Computed values

| formula | space group | system | lab value | theory | remark | result |
|---|---|---|---|---|---|---|
| CdO (cadmium oxide) | P6_3mc, #186 | - | CdO (Fm-3m): smallest direct gap = 2.3 eV (approximate) | N12-SX | - | theoretical direct gap Eg,dir 1.109 eV |
| C49 TiSi2 | Cmcm | -2% biaxial strain in the (100) plane | - | SevenNet-0 (machine-learned potential) | - | strain energy 5.868 meV per atom; mean in-plane stress σ∥ (positive = tensile) -3.280 GPa |
| Sr2AlAsO6 | Fm-3m, #225 | uniaxial strain ε = +1% along [111] | - | r²SCAN+D3(BJ)-ATM | - | theoretical energy gap 2.20 eV |
| YLuZnIn | I4/mmm, #139 | - | - | DFT-PBEsol | - | compression modulus 70 GPa |
| Al4NP2As | Amm2, #38 | - | - | DFT-HSE06 | - | theoretical energy gap 0.00 eV |
| In4AsP3 | Pm-3m | -1% uniaxial strain along [110] | - | PET-OMat-S (machine-learned potential) | without LO-TO splitting | highest optical phonon frequency at Γ 223 cm-1 |
| Hg2Mg4SeTe5 | P3m1 | - | - | SOGGA | - | G_Hill 10.88 GPa; Young's modulus (Voigt–Reuss–Hill average) 29.91 GPa; elastic stiffness constant C11 55.19 GPa; elastic stiffness constant C12 34.93 GPa; elastic stiffness constant C13 28.85 GPa; elastic stiffness constant C33 63.28 GPa |
| LaCuSb | P6_3/mmc, #194 | - | - | DFT-HSE06 | - | density of states within about 0.2 eV of the Fermi energy 0.722 states/eV per atom |
| AgPbTeF | P4/nmm, #129 | - | - | SevenNet-l3i5 (machine-learned potential) | - | elastic stiffness constant C44 0.61 GPa; Poisson's ratio (Hill) 0.446; longitudinal wave speed cL in a polycrystal 2.449 km/s; transverse wave speed cT in a polycrystalline solid 0.768 km/s; elastic-constant Debye temperature TD 90.79 K |
| In3Al2GaSb6 | C2/m | - | - | PET-OMat-S (machine-learned potential) | - | compression modulus 49 GPa |
| Hf4SnPbAs6 | I-42m | +1.6% biaxial strain in the (100) plane | - | DFT-HSE06 | doubtful | density of states within about 0.4 eV of the Fermi energy 0.357 states/eV per atom; strain energy 8.149 meV per atom |
| half-Heusler LaPdBi | - | - | - | DFT-PBEsol | without LO-TO splitting | highest optical phonon frequency at Γ 131 cm-1 |